{"formula": "cubic MnFe2Si", "sg": "#225", "xc": "DFT (LDA)", "orbital moment of the most magnetic element [μB]": 0.017}
{"formula": "UAs2O6", "sg": "P-3m1", "xc": "DD-RSH-CAM", "calculated smallest direct gap [eV]": 3.246}
{"formula": "monoclinic Sr2BiTaO6", "sg": "#12", "case": "same cell size and shape as Ba2BiTaO6", "xc": "DFT-PBEsol", "mean electron effective mass [electron masses]": 0.49}
{"formula": "tetragonal Hf2NbGe2", "sg": "#127", "xc": "TPSS", "formation energy [eV per atom]": -0.8}
{"formula": "tetragonal Pt5CuZn4", "sg": "#123", "xc": "DFT (LDA)", "density of states within about 0.2 eV of the Fermi level [states/eV per atom]": 0.265}
{"formula": "monoclinic In5N3As2", "sg": "#5", "xc": "DFT-PBEsol", "lowest optical phonon at the zone centre (negative if imaginary) [cm⁻¹]": 69.41}
{"formula": "Cd5Se4Te", "sg": "R3m", "xc": "DFT-HSE06", "volume [Å³ per atom]": 30}
{"formula": "cubic ZnTiH6", "sg": "#225", "xc": "PET-MAD-S 1.6 (machine-learned potential)", "remark": "doubtful: the cell is unstable against strain in DFT", "bulk modulus [GPa]": 53}
{"formula": "NiAs-type PtBi", "xc": "DFT-r2SCAN", "formation energy [eV per atom]": -0.3}
{"formula": "alpha-NaCoO2", "xc": "PET-OMat-S (machine-learned potential)", "volume [Å³ per atom]": 10}
{"formula": "MoNi7", "sg": "Fm-3m", "xc": "MACE-MPA-0 (machine-learned potential)", "remark": "without LO-TO splitting", "highest zone-center phonon frequency [cm⁻¹]": 259}
{"formula": "orthorhombic YNiPb2", "sg": "#63", "xc": "SG4", "density of states within about 0.2 eV of the Fermi level [states/eV per atom]": 0.483}
{"formula": "rhombohedral MnCo4In3", "sg": "#166", "xc": "PET-OMat-S (machine-learned potential)", "volume [Å³ per atom]": 14}
{"formula": "monoclinic Sc2GeO5", "sg": "#15", "xc": "DD-r2SCANH", "calculated band gap [eV]": 7.5}
{"formula": "orthorhombic Mo3Ru3Co2", "sg": "#25", "xc": "MACE-MPA-0 (machine-learned potential)", "remark": "without LO-TO splitting", "highest zone-center phonon frequency [cm⁻¹]": 191}
{"formula": "tetragonal VW7", "sg": "#123", "xc": "OFR2", "volume [Å³ per atom]": 15}